1. pristine tungsten (110) substrate, surface W atom (bonded to 10 W, and to N of the adsorbate; 0.1 Å above the adsorbate-free surface's top heavy atom; one of 2 alike) beside the adsorbed product of the step NH3 → NH2* + H* (NH3 dissociates at a bond to H), coverage 0.88 per nm²: r2SCAN on r2SCAN+rVV10 geometries (remark: the product may have lower forms) ground-state Bader charge of W 0.29 e, Bader charge on W in the core-hole state, including the charge of the hole -0.28 e